Calculated properties

Crystal  Symmetry  Case  Theory  Theoretical energy band gap [eV]  expt.
rhombohedral Li2AuPtCd4  R3m, #160  -  RPBE  0.00  -
monoclinic Zn6S5Te  Cm, #8  -  HSE06@PBE  1.64  -
SrAl2ZrO6  R32  -  DFT-PBE  3.55  -
defect chalcopyrite HgGa2Te4  -  -  DFT (r2SCAN)  1.09  -
hexagonal LaBaPI2  P-6m2, #187  pressure: 6 GPa  PBE0  1.26  -
hexagonal ordered Ru2Si0.5Ge0.5  P-6m2, #187  -  r2SCAN+rVV10  0.00  -
TiSi3C4  P-4m2  -  rSCAN  1.38  -
delta-TaN  Fm-3m  -  PW91  0.00  band gap 0 eV (NaCl type, a metal, no gap)
rhombohedral ScIn2GaO6  R3, #146  under biaxial strain of -1.2% in the (0001) plane  DFT-PBE  2.33  -
alpha-cristobalite SiO2  P43212  +2% uniaxial strain along [110]  PBE0@PBE  7.98  unstrained SiO2 (amorphous, fused silica): band gap 9.0 eV (298 K)
SiC  P63/mmc  -  hybrid DFT (HSE06)  1.62  SiC (phase not stated): band gap 3.0 eV (298 K)
Fe3NiN  Pm-3m  +1.5% uniaxial strain along [110], other dimensions held  DFT (LDA)  0.00  -